[r2SCAN+rVV10 with the gap of HSE06, with independent particles] chalcopyrite AgAlSe2: optical constant k of the film at 193 nm = 1.55, index of refraction of the film at 193 nm = 2.40
[r2SCAN+rVV10 with the gap of HSE06, with independent particles] AlTeBr (Pnnm): optical constant k of the film at 193 nm = 1.91, index of refraction of the film at 193 nm = 2.09
[r2SCAN with the gap of HSE06, with independent particles] rubidium cadmium zinc selenide Rb2CdZn2Se4 (Ibam, orthorhombic): optical constant k of the film at 193 nm = 1.63, index of refraction of the film at 193 nm = 2.18
[r2SCAN with the gap of HSE06, with independent particles] BiSbF6 (Pmn2_1, orthorhombic): optical constant k of the film at 193 nm = 0.37, index of refraction of the film at 193 nm = 2.51